PET-MAD (a learned potential) run on C-segregated Σ5(210) GB of Cu (2-fold cell, interstitial position 1) finished: segregation energy per point defect = -0.697 eV, excess volume per unit grain boundary area = 0.424 angstrom
kinetic Monte Carlo on r2SCAN (VASP, hop ceiling: 10) run on O on Rh(111) exposed to 30 L O2 at 600 K finished: O adatom coverage = 0.41 ML
PET-MAD (a learned potential) run on hydrogen diffusion via the O–Si⁴⁺–O path around site 30 (∠Si–O–Si = 153° and 157°) in Si(001)/SiO2 interface model B finished: reaction energy of the hop = -0.190 eV, E_mig = 1.24 eV
BEEF-vdW (VASP) run on O* on strained Re(0001) (ε = -1%) finished: adsorption energy ΔE_O at θ = 1/4 ML = -3.37 eV, O–surface stretching frequency at 1/4 ML = 539 cm-1